Within r2SCAN+D3(BJ), CaZn2GaAl (F222) is found to have a volume of 18 Å³ per atom.

Within DFT-PBEsol, Ag2MgSiS4 (I-42m) (external pressure of 1 GPa) is found to have a volume of 21 Å³ per atom.